DFT results

RPBE gives Hf segregated at the Σ5 (210)[001] symmetric tilt grain boundary in fcc Cu (one solute atom per 0.86 nm²) (remark: only its sign in r2SCAN was checked against measurements) a Rice-Wang change in the work of separation per solute atom (negative if embrittling) (solute at its most stable site on either fracture surface) of 0.43 eV.